La4SeO3 in #221
functional: hybrid DFT (HSE06)
remark: doubtful: it includes the strain energy of another functional's geometry
formation enthalpy: -2.4 eV per atom

HfNbN2 in #59
functional: DFT (r2SCAN)
formation enthalpy: -1.5 eV per atom

ordered LiI0.25Cl0.25Br0.5 in #82
functional: DFT (LDA)
remark: doubtful: it includes the strain energy of another functional's geometry
formation enthalpy: -1.7 eV per atom

ordered Hf0.25Ti0.75 in #63
functional: mBEEF
remark: doubtful: it includes the strain energy of another functional's geometry
formation enthalpy: 0.0 eV per atom

BaScCuTe3 in #63
functional: AM05
remark: doubtful: it includes the strain energy of another functional's geometry
formation enthalpy: -1.1 eV per atom

ordered PbSi1.5Ge2.5 in #160
functional: PET-OMAD-S (machine-learned potential)
formation enthalpy: 0.2 eV per atom

YCo2SiSb in #107
functional: r²SCAN+rVV10
formation enthalpy: -0.6 eV per atom

RhPS in #198
functional: r²SCAN-L
formation enthalpy: -0.8 eV per atom

KAgPtF6 in P312
functional: DFT-PBEsol
formation enthalpy: -1.7 eV per atom

HfSnGe2O8 in #35
functional: mBEEF
remark: doubtful: it includes the strain energy of another functional's geometry
formation enthalpy: -2.3 eV per atom

ordered K0.75Na0.25Cl in #65
functional: DFT-PBEsol
formation enthalpy: -1.9 eV per atom

NbV2N in #12
functional: hybrid DFT (HSE06)
remark: doubtful: it includes the strain energy of another functional's geometry
formation enthalpy: -0.8 eV per atom